DFT results

Compound & Case & Method & Remark & Stable charge with the Fermi level at the VBM of amorphous InGaZnO4 [e] & Stable charge with the Fermi level at the CBM of amorphous InGaZnO4 [e] \\
\hline
oxygen-vacancy–nitrogen complex near the interface of an amorphous SiO$_2$ film on amorphous InGaZnO$_4$ & z = 3.1 Å into amorphous InGaZnO$_4$, with z = 0 at interface 2 & HISS & one site in one model; shallow levels aren't counted; the passivant doesn't stay bonded at the defect; includes a wider rearrangement of the stack; a more oxidized form may be more stable; its depth differs with its charge & 5 & -1 \\
Al_Ga point defect close to the interface of amorphous Al$_2$O$_3$ on amorphous InGaZnO$_4$ & interface 2, depth 0.3 Å into a-InGaZnO$_4$, 5 oxygen neighbors & HISS & one site in one model; shallow levels aren't counted & 2 & 0.00 \\